DFT results

Compound & Space group & Functional & Remark & Energy of mixing from PbO and SnO in the P4/nmm structure [meV/atom] \\
\hline
SnPbO₂ & P4mm, no. 99 & revPBE+D3(BJ) & doubtful: it includes the strain energy of another functional's geometry & -15.35 \\